MgZnSe2 [P-4m2], Sb on Mg's site, an ordered alloy | DD-RSH-CAM | nearest-neighbour Sb–Se distance, charge state 0 2.70 Å | Sb off-site displacement, q = 0 0.79 Å | nearest-neighbour Sb–Se distance, charge state -1 2.70 Å | Sb off-site displacement, q = -1 0.87 Å